Calculated properties

| formula | space group | method | density of states at the Fermi level [per eV per atom] |
|---|---|---|---|
| Nb2 Ti3 | I4/mmm, tetragonal | r2SCAN | 1.21 |
| B2 Co2 Pr1 | I4/mmm, tetragonal | r2SCAN | 0.38 |
| In1 Nb3 | P4/mmm, tetragonal | r2SCAN | 0.54 |
| VSiTe | P4/nmm | r²SCAN+rVV10 | 0.63 |
| Fe1 Ir3 | I4/mmm, tetragonal | r2SCAN | 0.62 |
| BaSr2BiO6 | P21/c | r2SCAN | 0.28 |
| Ag1 Ba2 Ir1 O6 | Fm3̄m, cubic | r2SCAN | 0.56 |
| Au3 Ca2 Mg1 Zn4 | P4̄m2, tetragonal | r2SCAN | 0.42 |
| In1 Ni3 | Pmmn, orthorhombic | r2SCAN | 0.87 |
| Al8 Hf2 Pd1 | P4/mmm, tetragonal | r2SCAN | 0.36 |
| As1 Pd2 | Amm2, orthorhombic | r2SCAN | 0.50 |
| As1 Bi1 La2 | P6₃/mmc, hexagonal | r²SCAN+rVV10 | 0.12 |
| La2RuZn2 | C2/m | r2SCAN | 0.68 |
| Al6 Mn6 Ti1 | Imm2, orthorhombic | r2SCAN | 0.34 |
| Br10 Na1 Pu4 | I4/m, tetragonal | r²SCAN+U | 0.88 |
| MgAu5 | C2/m | r2SCAN | 0.28 |